[r²SCAN] Ti3Mn8Al (space group P3m1): density of states within about 0.4 eV of the Fermi level = 1.056 states/eV per atom
[SOGGA] Sc10Ga3Bi3 (space group P-62m, #189), neutral interstitial Bi, cell size N_atoms = 32: density of states within about 0.4 eV of the Fermi level = 0.865 states/eV per atom
[GGA-PBEsol] MgLa2Zn3Al4 (space group C222, #21), Hg substitutional on Al (site 1 of 3), 1/12 substitution: density of states within about 0.4 eV of the Fermi level = 0.361 states/eV per atom
[HSE] Zr3In (space group P63/mmc) (remark: doubtful: the average over energy may be far from the value at the Fermi level itself, and can even change the other way): density of states within about 0.4 eV of the Fermi level = 0.676 states/eV per atom
[r²SCAN] La6In2N (space group Fm-3m, #225): density of states within about 0.4 eV of the Fermi level = 0.927 states/eV per atom
[GGA-PBEsol] Ca2Zn7Ga (space group P-4m2, #115): density of states within about 0.4 eV of the Fermi level = 0.437 states/eV per atom
[GGA-PBEsol] NbIr (space group Pmma, #51), Zn substitutional on Ir (site 1 of 2), 1/12 substitution (remark: doubtful: the average over energy may be far from the value at the Fermi level itself, and can even change the other way): density of states within about 0.4 eV of the Fermi level = 0.818 states/eV per atom
[r²SCAN] LaAu5Ga2Sn (space group P4/mmm, #123): density of states within about 0.4 eV of the Fermi level = 0.379 states/eV per atom
[HSE] Sr3Pd7Si2 (space group C2/m, #12), neutral Pd monovacancy (6-fold site), cell size N_atoms = 36: density of states within about 0.4 eV of the Fermi level = 0.339 states/eV per atom
[GGA-PBEsol] skutterudite EuFe4Sb12, Mn substitutional on Fe, 1/8 substitution (remark: not the ground state; doubtful: the cells may be in different spin or electronic states, so their differences needn't come from the stated change): density of states within about 0.4 eV of the Fermi level = 0.923 states/eV per atom, spin polarisation near the Fermi level = 31.33 %, net spin moment of the cell = 15.01 μB
[HSE] SrCo2GeP (space group I4mm, #107), Pb substitutional on Ge, 1/5 substitution: density of states within about 0.4 eV of the Fermi level = 0.285 states/eV per atom
[GGA-PBEsol] Y5AgZn2 (space group Fmmm, #69), neutral Zn-on-Ag antisite, cell size N_atoms = 32: density of states within about 0.4 eV of the Fermi level = 1.144 states/eV per atom
[r²SCAN] TaNb4Si3 (space group C2/c, #15), Ge substitutional on Si (next to 8 Nb and 2 Si), 1/12 substitution: density of states within about 0.4 eV of the Fermi level = 0.512 states/eV per atom
[r²SCAN-L] TaSi2 (space group P3112): density of states within about 0.4 eV of the Fermi level = 0.292 states/eV per atom
[r²SCAN+D3(BJ)-ATM] LaY2InO (space group P4/mmm, #123): density of states within about 0.4 eV of the Fermi level = 0.648 states/eV per atom
[vdW-DF2] V2AgGa (space group P21/m): density of states within about 0.4 eV of the Fermi level = 0.916 states/eV per atom
[v2-sregTM] Pt5P2 (space group C2/c, #15), Ni substitutional on Pt (site 3 of 3), x_Ni = 10%: density of states within about 0.4 eV of the Fermi level = 0.454 states/eV per atom
[MS0] HfZr3Zn8 (space group P3m1, #156), neutral Zr monovacancy (next to 3 Hf, 12 Zn and 1 Zr), cell size N_atoms = 36: density of states within about 0.4 eV of the Fermi level = 0.836 states/eV per atom
[GGA-PBEsol] MgRuAs (space group P4/nmm), Co substituting for Ru, 1 in 8: density of states within about 0.4 eV of the Fermi level = 0.529 states/eV per atom
[r²SCAN] Ag5CuAl4 (space group Pm, #6), Zn substitutional on Ag (site 4 of 5), 1/20 substitution: density of states within about 0.4 eV of the Fermi level = 0.242 states/eV per atom
[BLYP] Pd3Ag2S (space group P4132), neutral Ag-on-Pd antisite, 24-atom cell: density of states within about 0.4 eV of the Fermi level = 0.330 states/eV per atom
[HSE12] La2Cd3Ga2 (space group C2/m, #12): density of states within about 0.4 eV of the Fermi level = 0.448 states/eV per atom
[HSEsol] Ti2TaNbC2 (space group P3m1), neutral Nb interstitial, 48-atom cell: density of states within about 0.4 eV of the Fermi level = 0.462 states/eV per atom
[r²SCAN] L12 NbIr3, Si substitutional on Ir, 1/24 substitution: density of states within about 0.4 eV of the Fermi level = 0.362 states/eV per atom
[AM05] Hf2Ta3Nb2C7 (space group R-3m, #166), Si substitutional on C (next to 3 Nb and 3 Ta), x_Si = 4.76%: density of states within about 0.4 eV of the Fermi level = 0.312 states/eV per atom
[r²SCAN+D3(BJ)] NbRu3Si2 (space group P4/mmm, #123), W substitutional on Nb, 1/4 substitution: density of states within about 0.4 eV of the Fermi level = 0.476 states/eV per atom
[r²SCAN+SOC] La6Sn2NO (space group Fm-3m, #225), C substitutional on N, 1/4 substitution: density of states within about 0.4 eV of the Fermi level = 0.699 states/eV per atom
[TASK] ErIr2Si2 (space group I4/mmm, #139), Rh substitutional on Ir, x_Rh = 25%: density of states within about 0.4 eV of the Fermi level = 0.705 states/eV per atom, spin polarisation near the Fermi level = -59.88 %, net spin moment of the cell = 5.49 μB, largest spin moment on one atom = 2.689 μB
[r²SCAN-L] Mg3Y3IrZn2 (space group P31m): density of states within about 0.4 eV of the Fermi level = 0.944 states/eV per atom
[r²SCAN+SOC] Ca2Zn3Ga4Si (space group C222), Hg substituting for Ga (site 2 of 3), 1 in 12: density of states within about 0.4 eV of the Fermi level = 0.247 states/eV per atom
[HISS] GaAl2N2As (space group P3m1, #156), neutral N monovacancy (site 1 of 4), cell size N_atoms = 48: density of states within about 0.4 eV of the Fermi level = 0.090 states/eV per atom
[r²SCAN] Ga8Ge (space group C2/m), Li substituting for Ga (next to 8 Ga and 1 Ge), 1 in 24: density of states within about 0.4 eV of the Fermi level = 0.349 states/eV per atom